First-principles data

DFT-r2SCAN predicts that rhombohedral NiRhO3 (#148) has a ΔE_f of -0.96 eV atom⁻¹. Boltzmann equation in r²SCAN, with Os's mass set to 101 gives B20 OsSi (temperature: 300, mass of: Os, mass: 101.0) an average lattice thermal conductivity at 300 K (BTE, r2SCAN) with the atomic mass of one element changed of 18.81 W m-1 K-1, a largest principal value of the r2SCAN BTE lattice thermal conductivity tensor at 300 K with the mass of one element artificially altered of 18.81 W m-1 K-1, a lattice thermal conductivity along the least conductive direction at 300 K (BTE, r2SCAN, one element's atomic mass modified) of 18.81 W m-1 K-1, a κ_L,max/κ_L,min at 300 K (r²SCAN, BTE, mass of one element modified) of 1.00, a κ_lat (avg., isotopically pure, 300 K, r2SCAN-BTE, mass of one element modified) of 19.04 W m-1 K-1 and a r²SCAN BTE mode-averaged phonon linewidth normalized by frequency at 300 K with mass substitution on one element of 0.50 %. r²SCAN+rVV10 gives rhombohedral Cs2SnSbF (#160) an average volume per atom of 35.0 Å³/atom. Boltzmann equation in PET-MAD, on a structure that the potential relaxed and DFT didn't gives tetragonal Cu2HgSiSe4 (#121) (temperature: 300) an isotropic average of the lattice thermal conductivity κ_l at 300 K from MLP-based BTE calculations of 1.40 W m-1 K-1, a lattice thermal conductivity along the most conductive direction at 300 K from the Boltzmann transport equation with a machine-learned potential of 1.48 W m-1 K-1, a Boltzmann-transport lattice thermal conductivity κ_l along the poorest-conducting direction at 300 K from a machine-learned force field of 1.24 W m-1 K-1, a κ_L anisotropy (max/min) at 300 K from the phonon BTE with an ML potential of 1.19, an isotopically pure mean κ_L at 300 K (MLIP, BTE) of 1.41 W m-1 K-1 and a phonon ⟨Γ/ω⟩ at 300 K (MLIP, BTE) of 4.10 %.